Computed values

Calculations on a C atom (in C2H4O2; bonded to 3 H and C) of reacted acetic acid (inserted into a surface Si-Si bond) on Si(100)-(2×1), with one F on each dimer atom (coverage 0.85 per nm²) with r2SCAN ΔSCF on r2SCAN+rVV10 geometries (remark: other products may be lower) yield a core-level C 1s binding energy (from the vacuum level of the adsorbate-free surface, calibrated to one measured line) of 291.01 eV. With PBEsol on r2SCAN geometries, we obtain for 1/6[112̄](111) slip in cubic cadmium sulfide (F4̄3m) (glide-set slip next to an existing ISF, twinning path) (remark: not checked against measurements) a unstable stacking fault energy (relaxed only along the normal, relative to the perfect crystal) of 629 mJ/m² and a fault energy after the whole slip (relaxed only along the normal, relative to the perfect crystal) of -4.6 mJ/m². With optB88-vdW on rev-vdW-DF2 geometries, we obtain for an ordered monolayer of the carboxylic acid C19H38O2 (R-COOH → RCOO* + ½ H2, R = octadecyl) on bare Au(111) surface (surface density 5.49 molecules per nm², 2 in each cell) (remark: not checked against measurements; noisy by about 0.05 eV; without the herringbone reconstruction) a work function of the uncoated surface of 5.49 eV. With HSE06//r2SCAN+rVV10, we obtain for the reaction HF(g) → HF(surface, split or whole) on originally bare (101̄0) face of wurtzite-type ZnO after uptake of 4.5 HF molecules per square nanometer (in-plane supercell area: 1.34 nm2) (remark: not checked against measurements; a rebuilt layer, which a real surface needn't reach) a mean reaction energy (from zero up to this coverage) of -1.48 eV and a mean reaction energy (from 3.0 per nm² up to this coverage) of -1.28 eV. With optB88-vdW//rev-vdW-DF2, we obtain for SiFI₃(a) → SiFI₂(a) + I(a) on the Si-terminated (101̄2) face of NbSi₂ (remark: not checked against measurements) a reaction energy (each species adsorbed separately) of -1.52 eV. With ωB97M-V/SMD//B3LYP-D4, we obtain for neutral Si–O bond hydrolysis in Si(OH)₃–OSiH₃ (SiO₂ cluster model) in water (no further explicit waters, etchant at 1 mol/L, an alternative to the lowest path found, direct path with no adduct) (remark: this method missed its lab check) a Gibbs energy barrier at 25 °C (largest rise from the reactants or any minimum reached first) of 145.3 kJ/mol. Calculations on an O atom (bonded to 2 Ga and 1 Zn at 1.83 to 1.99 Å) in glassy InGaZnO₄ (quenched sample no. 5, free of defects) with r2SCAN with semicore states (remark: such values missed their lab check; a learned potential made the glass; the sign means little, as η is near 1) yield a quadrupole coupling C_Q of ¹⁷O of -5.70 MHz. Calculations on the gas-phase ion-pair formation e⁻ + InCl3(py) → InCl2(py)⁺ + Cl⁻ + e⁻ (py: pyridine) with PBE0-D3(BJ)//ωB97X-D3(BJ) (remark: not checked against measurements) yield a thermochemical threshold energy at 0 K of 6.89 eV. Calculations on polar orthorhombic HfO₂ (S.G. 29, Pca21), 3.12% O site vacancies, uncompensated (Pbcm-mediated uniform switching, O displaced through the metal planes, Hf₃₂O₆₂ supercell, no external stress) with r2SCAN+rVV10 yield a mean travel of the anions relative to the cations of 0.693 Å and an effective charge of an anion over its travel of -2.05 e. With r2SCAN-D4//ωB97X-D3(BJ), we obtain for the gas-phase dissociation ZnMeCl → ZnMe + Cl (remark: not checked against measurements) a bond dissociation energy at 0 K of 4.66 eV. Calculations on gaseous GeHMe (name: hydrido(methyl)germanium) with binary-encounter-Bethe (BEB) theory on Hartree-Fock orbitals with an ωB97M-V threshold (remark: not checked against measurements) yield a total electron-impact ionization cross section at 10 eV of 0.344 Å², a total electron-impact ionization cross section at 12 eV of 0.962 Å², a total electron-impact ionization cross section at 15 eV of 1.98 Å², a total electron-impact ionization cross section at 20 eV of 3.79 Å², a total electron-impact ionization cross section at 30 eV of 6.04 Å² and a total electron-impact ionization cross section at 50 eV of 7.43 Å². Calculations on the gas-phase dissociative ionization e⁻ + InBr3(NHMe2) → InBr2(NHMe2)⁺ + Br + 2 e⁻ with r2SCAN-D4//ωB97X-D3(BJ) (remark: not checked against measurements) yield a thermochemical threshold energy at 0 K of 10.16 eV. Calculations on the reaction CF3COOH → C2OF3* + O* + H* (in which further bonds part too) on clean W(110) surface (1.13 nm² supercell, gas pressure 10 Pa) with transition-state theory on r2SCAN+rVV10 (remark: this method missed its lab check on sticking probabilities; other bonds change too) yield a log10 of the reverse rate constant in s⁻¹ (250 °C) of -21.0. With CCSD(T) with measured sublimation enthalpies and rev-vdW-DF2's formation energy of the solid, we obtain for the reaction Ni(dmap)2(g) + Si2H6(g) → NiSi2(s) + 2 CH3N(CH3)CH2C(CH3)O(g) + 4 H2(g) (dmap: 1-dimethylamino-2-propoxide) a reaction enthalpy at 298 K of -0.32 eV. With ωB97M(2) with measured sublimation enthalpies and rev-vdW-DF2's formation energy of the solid, we obtain for the reaction RuH2(PF3)4(g) + Al(CH3)3(g) + 1/2 H2(g) → RuAl(s) + 4 PF3(g) + 3 CH4(g) (remark: the same calculation in ωB97M-V missed its lab check) a reaction enthalpy at 298 K of -0.41 eV. With transition-state theory on HSE06-D3(BJ)//r2SCAN+rVV10, we obtain for the reaction O-SiMe2(NMe2)* + H2O + H2O → O-SiMe2(OH)* + HNMe2 + H2O (co-reactant's ligand exchange; following O-H* + SiMe2(NMe2)2 → O-SiMe2(NMe2)* + HNMe2; the grafted Si is bonded to one O of the surface) on SiO₂(101) surface (α-cristobalite) bearing 4.9 OH/nm² as single silanols (1.63 nm² simulation cell) (remark: r2SCAN+rVV10 missed its lab check on barriers) a log10 of the rate constant of crossing the barrier in s⁻¹ (from the adsorbed state, 100 °C) of 0.8, a log10 of the rate constant of crossing the barrier in s⁻¹ (from the adsorbed state, 200 °C) of 3.3, a log10 of the rate constant of crossing the barrier in s⁻¹ (from the adsorbed state, 300 °C) of 4.9 and a log10 of the rate constant of crossing the barrier in s⁻¹ (from the adsorbed state, 400 °C) of 6.1.